Computed values

Cs2SrCl4 (space group I4/mmm, no. 139) | PET-OMat-S (machine-learned potential) | Voigt–Reuss–Hill shear modulus 7.65 GPa | VRH Young's modulus 19.83 GPa | elastic stiffness constant C11 36.76 GPa | elastic stiffness constant C12 4.70 GPa | elastic stiffness constant C13 7.59 GPa | elastic stiffness constant C33 32.05 GPa
Cs2GeCl5Br (space group I4mm, no. 107) | hybrid DFT (HSE06) (remark: without LO-TO splitting) | maximum zone-center phonon frequency (no LO-TO splitting) 306 cm⁻¹